Simulation summary

Formula, Case, Functional, Remark, Length of the breaking Ru-O bond in the transition state [Å], net Bader charge of the adsorbate at the transition state [e], Change in forward activation energy on including zero-point energy [eV]
Ru(CH2CHCHCH2)(CO)3* dissociation into Ru(CH2CHCHCH2)(CO)2* and CO* on O-precovered Ru(0001) (10.1 O/nm²), 1.59 nm² of surface per periodic cell, rev-vdW-DF2, "the barrier may be too high, as the path starts above the reactants' lowest state; the saddle has no imaginary mode on a rigid slab", 3.10, 0.02, -0.03